Calculated properties

ScRuPtSn (100) in I-4m2, t_film = 6.4 Å by HISS (remark: doubtful: it includes the strain energy of another functional's geometry) → surface formation energy 1.92 J/m^2
YRhPdZn (110) in F-43m, t_film = 6.8 Å by HLE17 → calculated E_gap 0.00 eV
Sc2GeS (10-10) in R-3m, t_film = 5.4 Å by r2SCAN → near-Fermi-level density of states (DOS, window half-width ≈ 0.2 eV) 0.646 states/eV per atom
SrZnO2 in Pna21, (100) surface, 9.4 Å film by PBEsol → mean nearest-neighbor separation 2.006 Å, slab thickness between the outermost nuclei 8.039 Å, min. internuclear distance 1.861 Å